AlPoAt (P21/c) was studied in r2SCAN+rVV10, where its mean Bader charge on aluminum atoms equals 1.82 e, its mean Bader charge on polonium atoms equals -1.15 e and its mean Bader charge on astatine atoms equals -0.68 e.